{"formula": "PdSi", "sg": "Pnma", "case": "MnP-type structure, axes b < a < c, in shear on (010) along [100], other stresses relaxed", "xc": "RPBE", "τ_true at shear strain γ = 19.2% [GPa]": 7.78, "τ_true at shear strain γ = 21% [GPa]": 7.75, "τ_true at shear strain γ = 24.5% [GPa]": 7.58}